Calculated properties

When trigonal Pd3BiSbTe2 in P3m1, trigonal is calculated with r2SCAN+rVV10, the density is 9.39 g/cm³, the cohesive energy is 3.72 eV/atom and the states at Fermi level is 0.416 per eV per atom.

We ran r2SCAN+rVV10 on monoclinic K6FeSb5S12 in C2, monoclinic and found that its density is 3.11 g/cm³, its energy above competing phases is 42 meV/atom and its cohesive energy is 3.41 eV/atom.

We ran r2SCAN+rVV10 on tetragonal Ta8InTe in I4mm, tetragonal and found that its density is 14.21 g/cm³, its energy above competing phases is 62 meV/atom, its cohesive energy is 7.22 eV/atom and its states at Fermi level is 0.80 per eV per atom.

We ran PBEsol on Fe2WAl in Fm-3m and found that its density is 10.95 g/cm³, its energy above competing phases is -2 meV/atom and its states at Fermi level is 0.46 per eV per atom.

When Mg5Ga6O14 in Cmc21 is calculated with r2SCAN, the density is 4.13 g/cm³, the energy above competing phases is 136 meV/atom and the cohesive energy is 4.96 eV/atom.

When monoclinic Cu5Sn4 in C2, monoclinic is calculated with r2SCAN, the density is 8.33 g/cm³, the energy above competing phases is 37 meV/atom, the cohesive energy is 3.58 eV/atom and the states at Fermi level is 0.33 per eV per atom.

We ran r2SCAN on La6Th2Ru13Os3 in R-3m and found that its density is 11.62 g/cm³, its energy above competing phases is 39 meV/atom, its cohesive energy is 6.08 eV/atom and its states at Fermi level is 0.81 per eV per atom.

When tetragonal Zn3GaS4Cl in I-4, tetragonal is calculated with r2SCAN+rVV10, the density is 3.82 g/cm³, the energy above competing phases is 18 meV/atom and the cohesive energy is 3.39 eV/atom.

When RuO2 in I4/m is calculated with r2SCAN, the density is 5.60 g/cm³, the energy above competing phases is 138 meV/atom and the cohesive energy is 5.05 eV/atom. Experimentally, RuO2 (P42/mnm) has a density of 7.05 g/cm³ and a cohesive energy of 5.02 eV per atom (heats of formation).

We ran r2SCAN+rVV10 on chalcopyrite-type LiPN2 and found that its density is 2.97 g/cm³ and its cohesive energy is 4.70 eV/atom.

We ran r2SCAN+rVV10 on rhombohedral AuRhS2 in R-3m, rhombohedral and found that its density is 8.07 g/cm³, its energy above competing phases is -44 meV/atom and its cohesive energy is 4.43 eV/atom.

When trigonal LaIn5(BO3)6 in P-3, trigonal is calculated with r2SCAN, the density is 5.35 g/cm³, the energy above competing phases is 12 meV/atom and the cohesive energy is 5.92 eV/atom.